Simulation summary

compound  space group  theory  result
Ga3Al3B2P8  R3m, no. 160  DFT (PBEsol)  shear modulus (VRH average) 55.08 GPa; aggregate Young's modulus Y (VRH) 138.6 GPa; elastic stiffness c11 167.7 GPa; elastic stiffness c12 55.83 GPa
MgZn2HgSTe3  Amm2, no. 38  DFT (PBEsol)  shear modulus (VRH average) 17.14 GPa; aggregate Young's modulus Y (VRH) 45.88 GPa; highest zone-center phonon frequency of the computed cell 302.7 cm^-1; energy of mixing ΔE_mix (reference states: MgZn3STe3 and MgHg3STe3, both in space group Amm2) -11.84 meV atom⁻¹; Hill-averaged Poisson ratio 0.338; speed of sound (longitudinal, polycrystalline) 3.531 km s⁻¹
TiNb2Ru3  P4/mmm, no. 123  PET-MAD-S 1.6 (machine-learned potential)  shear modulus (VRH average) 63.68 GPa; aggregate Young's modulus Y (VRH) 170.7 GPa; elastic stiffness c11 272.0 GPa; elastic stiffness c12 113.9 GPa; elastic stiffness c13 144.0 GPa; elastic stiffness c33 260.1 GPa
Ag12SnSb3  Fmm2, no. 42  PET-OMat-S (machine-learned potential)  shear modulus (VRH average) 15.51 GPa; aggregate Young's modulus Y (VRH) 43.55 GPa; highest zone-center phonon frequency of the computed cell 134.0 cm^-1; energy of mixing ΔE_mix (reference states: Ag3Sn and Ag3Sb, both in space group Pmmn) -2.720 meV atom⁻¹; Hill-averaged Poisson ratio 0.404; speed of sound (longitudinal, polycrystalline) 3.202 km s⁻¹
Zr2NiIr3  R-3m, no. 166  PET-OMat-S (machine-learned potential)  shear modulus (VRH average) 96.12 GPa; aggregate Young's modulus Y (VRH) 251.4 GPa; highest zone-center phonon frequency of the computed cell 307.0 cm^-1; Hill-averaged Poisson ratio 0.308; speed of sound (longitudinal, polycrystalline) 4.983 km s⁻¹; shear sound speed (polycrystalline) 2.624 km s⁻¹
Cs3RbSc4S8  R3m, no. 160  DFT (PBEsol)  shear modulus (VRH average) 28.86 GPa; aggregate Young's modulus Y (VRH) 72.69 GPa; elastic stiffness c11 87.62 GPa; elastic stiffness c12 30.89 GPa; elastic stiffness c13 26.26 GPa; elastic stiffness c33 112.8 GPa
PbSbO2Cl  Cmcm, no. 63  HSE06 hybrid DFT  shear modulus (VRH average) 25.14 GPa; aggregate Young's modulus Y (VRH) 64.89 GPa; Hill-averaged Poisson ratio 0.291; speed of sound (longitudinal, polycrystalline) 3.511 km s⁻¹; shear sound speed (polycrystalline) 1.907 km s⁻¹; Debye temperature from elastic wave velocities 237.2 K
L12 CrCo3  -  MACE-MPA-0 (machine-learned potential)  shear modulus (VRH average) 122.6 GPa; aggregate Young's modulus Y (VRH) 304.9 GPa; elastic stiffness c11 310.7 GPa; elastic stiffness c12 141.7 GPa; elastic stiffness c44 157.3 GPa; Hill-averaged Poisson ratio 0.243
Sc2Pt2In  P4/mbm, no. 127  PET-OMat-S (machine-learned potential)  shear modulus (VRH average) 38.86 GPa; aggregate Young's modulus Y (VRH) 104.4 GPa; elastic stiffness c11 165.2 GPa; elastic stiffness c12 91.81 GPa; elastic stiffness c13 89.90 GPa; elastic stiffness c33 135.6 GPa
BaAuAgGe2  I-4m2, no. 119  PET-MAD-S 1.6 (machine-learned potential)  shear modulus (VRH average) 32.73 GPa; aggregate Young's modulus Y (VRH) 84.45 GPa; elastic stiffness c11 109.3 GPa; elastic stiffness c12 33.44 GPa; elastic stiffness c13 54.16 GPa; elastic stiffness c33 103.4 GPa
HgZn2S3  Fdd2, no. 43  MACE-MPA-0+D3(BJ) (machine-learned potential)  shear modulus (VRH average) 23.55 GPa; aggregate Young's modulus Y (VRH) 63.65 GPa; Hill-averaged Poisson ratio 0.351; speed of sound (longitudinal, polycrystalline) 4.309 km s⁻¹; shear sound speed (polycrystalline) 2.063 km s⁻¹; Debye temperature from elastic wave velocities 248.9 K
In2GaSb3  C2/m, no. 12  PET-OMAD-S (machine-learned potential)  shear modulus (VRH average) 17.26 GPa; aggregate Young's modulus Y (VRH) 45.65 GPa; Hill-averaged Poisson ratio 0.322; speed of sound (longitudinal, polycrystalline) 3.044 km s⁻¹; shear sound speed (polycrystalline) 1.558 km s⁻¹; Debye temperature from elastic wave velocities 175.7 K
InGa2B2N5  P1, no. 1  PET-OMat-S (machine-learned potential)  shear modulus (VRH average) 127.4 GPa; aggregate Young's modulus Y (VRH) 315.8 GPa; highest zone-center phonon frequency of the computed cell 977.9 cm^-1; energy of mixing ΔE_mix (reference states: InGa4N5 and InB4N5, both in space group Cm) 101.2 meV atom⁻¹; Hill-averaged Poisson ratio 0.239; speed of sound (longitudinal, polycrystalline) 7.927 km s⁻¹
Np2TaRh9  P-3m1  MACE-MPA-0 (machine-learned potential)  shear modulus (VRH average) 83.45 GPa; aggregate Young's modulus Y (VRH) 222.6 GPa; highest zone-center phonon frequency of the computed cell 218.1 cm^-1; energy of mixing ΔE_mix (reference states: NpRh3 and TaRh3, both in space group Pm-3m) 31.83 meV atom⁻¹; Hill-averaged Poisson ratio 0.334; speed of sound (longitudinal, polycrystalline) 4.921 km s⁻¹
Cu2ZnIn2SeS4  Cm  MACE-MPA-0 (machine-learned potential)  shear modulus (VRH average) 23.37 GPa; aggregate Young's modulus Y (VRH) 62.20 GPa; highest zone-center phonon frequency of the computed cell 314.5 cm^-1; energy of mixing ΔE_mix (reference states: Cu2ZnIn2Se5 and Cu2ZnIn2S5, both in space group Cm) 5.558 meV atom⁻¹; Hill-averaged Poisson ratio 0.331; speed of sound (longitudinal, polycrystalline) 4.440 km s⁻¹
NaSr2O6I  Fm-3m, no. 225  MACE-MPA-0 (machine-learned potential)  shear modulus (VRH average) 50.19 GPa; aggregate Young's modulus Y (VRH) 124.5 GPa; elastic stiffness c11 163.9 GPa; elastic stiffness c12 37.69 GPa; elastic stiffness c44 43.06 GPa; Hill-averaged Poisson ratio 0.240
RbK2NbO4  I-42m, no. 121  SevenNet-l3i5 (machine-learned potential)  shear modulus (VRH average) 9.11 GPa; aggregate Young's modulus Y (VRH) 25.04 GPa; elastic stiffness c11 53.49 GPa; elastic stiffness c12 27.87 GPa; elastic stiffness c13 30.81 GPa; elastic stiffness c33 30.89 GPa
Ga2Se2Te  I4_1md, no. 109  r2SCAN meta-GGA  shear modulus (VRH average) 18.37 GPa; aggregate Young's modulus Y (VRH) 44.55 GPa; elastic stiffness c11 59.01 GPa; elastic stiffness c12 12.42 GPa; elastic stiffness c13 11.65 GPa; elastic stiffness c33 44.95 GPa
Cs2BiF6  P-3m1, no. 164  PET-MAD-S 1.6 (machine-learned potential)  shear modulus (VRH average) 12.51 GPa; aggregate Young's modulus Y (VRH) 31.64 GPa; elastic stiffness c11 39.55 GPa; elastic stiffness c12 15.37 GPa; elastic stiffness c13 15.24 GPa; elastic stiffness c33 31.65 GPa
K6AsBi  P-6m2, no. 187  DFT (PBEsol)  shear modulus (VRH average) 5.94 GPa; aggregate Young's modulus Y (VRH) 15.41 GPa; elastic stiffness c11 22.46 GPa; elastic stiffness c12 12.21 GPa; elastic stiffness c13 4.03 GPa; elastic stiffness c33 29.11 GPa
Ti4Mo3  C2/m, no. 12  PET-OMat-S (machine-learned potential)  shear modulus (VRH average) 38.66 GPa; aggregate Young's modulus Y (VRH) 107.0 GPa; Hill-averaged Poisson ratio 0.384; speed of sound (longitudinal, polycrystalline) 5.412 km s⁻¹; shear sound speed (polycrystalline) 2.346 km s⁻¹; Debye temperature from elastic wave velocities 311.9 K
MgZn2HgSSe3  Pm, no. 6  MACE-MPA-0 (machine-learned potential)  shear modulus (VRH average) 18.71 GPa; aggregate Young's modulus Y (VRH) 49.95 GPa; highest zone-center phonon frequency of the computed cell 291.2 cm^-1; energy of mixing ΔE_mix (reference states: Mg3HgSSe3 and Zn3HgSSe3, both in space group Pm) 2.002 meV atom⁻¹; Hill-averaged Poisson ratio 0.335; speed of sound (longitudinal, polycrystalline) 3.836 km s⁻¹
SrMgPdGe2  I-4m2  MACE-MPA-0 (machine-learned potential)  shear modulus (VRH average) 34.35 GPa; aggregate Young's modulus Y (VRH) 86.56 GPa; elastic stiffness c11 104.5 GPa; elastic stiffness c12 24.88 GPa; elastic stiffness c13 45.32 GPa; elastic stiffness c33 104.0 GPa
W7Mo5  C2/m, no. 12  EAM (force field)  shear modulus (VRH average) 142.2 GPa; aggregate Young's modulus Y (VRH) 366.9 GPa; Hill-averaged Poisson ratio 0.290; speed of sound (longitudinal, polycrystalline) 5.585 km s⁻¹; shear sound speed (polycrystalline) 3.037 km s⁻¹; Debye temperature from elastic wave velocities 401.5 K